First-principles data

Within DFT (r2SCAN), Y$_{3}$ZrS$_{6}$ (R$\bar{3}$, No. 148) is found to have a stiffness matrix element C$_{11}$ of 107 GPa, a stiffness matrix element C$_{12}$ of 51.6 GPa, a stiffness matrix element C$_{13}$ of 58.2 GPa, a stiffness matrix element C$_{33}$ of 88.8 GPa, a stiffness matrix element C$_{44}$ of 24.9 GPa and a stiffness matrix element C$_{14}$ of -2.4 GPa.

Within DFT (r2SCAN), Sc3MoRu4 (R-3m) is found to have a stiffness matrix element C$_{11}$ of 302 GPa, a stiffness matrix element C$_{12}$ of 120 GPa, a stiffness matrix element C$_{13}$ of 132 GPa, a stiffness matrix element C$_{33}$ of 291 GPa, a stiffness matrix element C$_{44}$ of 103 GPa and a stiffness matrix element C$_{14}$ of 22.0 GPa.

Ba$_{2}$Pt (P$\bar{3}$m1, No. 164) was studied in r2SCAN+rVV10, where its Ba 5d projected DOS at the Fermi level (states/eV per Ba atom) equals 0.44 and its Pt 5d projected DOS at the Fermi level (states/eV per Pt atom) equals 0.031.

Within DFT (r2SCAN), Sr$_{2}$Cu$_{15}$Zn$_{2}$ (R$\bar{3}$m, No. 166) is found to have an unscreened Drude plasma energy of 4.82 eV, a minimum Drude plasma frequency over polarization directions of 4.47 eV, a lowest plasmon frequency of 10.00 eV, a plasmonic figure of merit −ε′/ε″ at 633 nm of 1.3, a solar-weighted absorptance of an optically thick sample of 24 % and a light transmittance τ$_{v}$ of a 10 nm layer of 36 %.